Computed values

ordered In0.2Ga0.8As (R3m); DFT-r2SCAN; mh* (harmonic average over directions) 0.118 mₑ
Si3GeSn2 (I-4m2); DFT (LDA) (remark: doubtful: the gap is so narrow that the bands may be inverted); mh* (harmonic average over directions) 0.070 mₑ
α-MoO3 (Pnma), sheet, 1 layer thick; GLLB-SC; mh* (harmonic average over directions) 1.357 mₑ
In3Se2S (Cm); PBE+D3; mh* (harmonic average over directions) 0.207 mₑ
ordered Mg0.25Zn0.75Ge0.5Si0.5N2 (P1); DFT (LDA) (remark: doubtful); mh* (harmonic average over directions) 0.845 mₑ
AlGa10SbP12 (P1); revPBE; mh* (harmonic average over directions) 0.859 mₑ
ordered In0.6Ga0.2Al0.2P (R3m); DFT-PBEsol; mh* (harmonic average over directions) 0.186 mₑ; Hill shear modulus 37.20 GPa; E_Hill 95.33 GPa; C11 128.0 GPa; C12 47.08 GPa
ordered GaSe0.5S0.5 (R3m), sheet, 3 ML; PBE+D3(BJ); mh* (harmonic average over directions) 3.007 mₑ
YScTaNbO8 (P2); DFT-PBE; mh* (harmonic average over directions) 2.312 mₑ
Zr2TiSiO8 (C2/m); optB88-vdW; mh* (harmonic average over directions) 1.996 mₑ
ordered AgAl0.75Ga0.25SeTe (C2); DFT-PBE; mh* (harmonic average over directions) 0.260 mₑ
ordered InSe0.5S0.5 (R3m); PBE+D3(BJ); mh* (harmonic average over directions) 0.214 mₑ
ordered W0.5Mo0.5SSe (Pm); PBE+D3(BJ); mh* (harmonic average over directions) 0.790 mₑ
ordered K2Se0.5Te0.5 (R-3m); DFT-PBEsol (remark: doubtful); mh* (harmonic average over directions) 4.419 mₑ
ScGe2SbSe5 (P3m1), sheet, 1 layer thick; rev-vdW-DF2; mh* (harmonic average over directions) 0.281 mₑ
PtHfS2Se2 (Pm), sheet, 1 layer thick; PBE+D3(BJ); mh* (harmonic average over directions) 0.315 mₑ